With r2SCAN+rVV10, we obtain for beryllium-doped wurtzite ZnO (41.7% of cation sites) (stress-free, one quasi-random Zn28Be20O48 cell) a volume per cation site of 18.90 Å³, a c/a ratio of 1.620 and a mean internal parameter u of 0.3777.